Computed values

With DFT (PBEsol), we obtain for the (11-20) NaLiBe2As2 surface (space group P-3m1) (7.6 Å thick film) a surface formation energy of 0.6 J m-2.
With DFT (r2SCAN), we obtain for the (001) LaRhGe surface (space group C2/m) (10.4 Å thick film) a surface formation energy of 0.9 J m-2.
Calculations on the (100) Cs2TiClBr5 surface (space group I4mm) (14.9 Å thick film) with DFT (LDA) (remark: doubtful: it includes the strain energy of another functional's geometry) yield a surface formation energy of 0.1 J m-2.
With DFT (LDA), we obtain for the (100) YBiV2O8 surface (space group I-4m2) (3.6 Å thick film) (remark: doubtful: it includes the strain energy of another functional's geometry) a surface formation energy of 0.6 J m-2.
Calculations on the (11-20) PdNiIn3 surface (space group P-3m1) (8.9 Å thick film) with HISS (remark: doubtful: it includes the strain energy of another functional's geometry) yield a surface formation energy of 1.1 J m-2.
Calculations on the (100) MgLaCu2Al surface (space group I-4m2) (6.2 Å thick film) with r2SCAN+SOC yield a surface formation energy of 1.2 J m-2.
With DFT (LDA), we obtain for the (11-20) V4AlC2P surface (space group P-6m2) (7.4 Å thick film) (remark: doubtful: it includes the strain energy of another functional's geometry) a surface formation energy of 3.2 J m-2.
With r2SCAN+D3(BJ)-ATM, we obtain for the (010) surface of TaVGe (space group Pnma) (5.1 Å film) a surface formation energy of 2.9 J m-2.
Calculations on the (110) Ca2Ti3O8 surface (space group C2/m) (15.7 Å thick film) with BEEF-vdW (remark: doubtful: it includes the strain energy of another functional's geometry) yield a surface formation energy of 0.8 J m-2.
With WC, we obtain for the (10-10) surface of Mg3Y3Rh2Zn (space group P-62m) (6.4 Å film) (remark: doubtful: it includes the strain energy of another functional's geometry) a surface formation energy of 1.4 J m-2.
Calculations on the (11-20) Li2NbF6 surface (space group P-31m) (9.9 Å thick film) with DFT (r2SCAN) yield a surface formation energy of 1.0 J m-2.
With DFT (r2SCAN), we obtain for the (10-11) Mg2Rh3Ge2 surface (space group R-3m) (10.9 Å thick film) a surface formation energy of 1.6 J m-2.